1. Li2GeSe3 (space group Cm, #8): DFT-PBEsol average Li-site bond length (4 nearest neighbors) 2.566 Å